Nb1 O5 V1 (space group Cm, no. 8), under biaxial strain of -2.4% in the (001) plane
functional: HSE06+D3(BJ)-ATM
theoretical band gap: 3.41 eV

C2 Hf3 N2 Zr1 (space group Pm, no. 6)
functional: PBE
density of states within about 0.2 eV of the Fermi level: 0.248 states/eV per atom

CuBiSe2 (space group Pmmn), +2.4% biaxial strain in the (010) plane
functional: vdW-DF-cx
theoretical band gap: 0.00 eV

Ga2BAs3 (space group P3m1)
functional: MACE-MPA-0 (machine-learned potential)
volume: 20.5 Å³/atom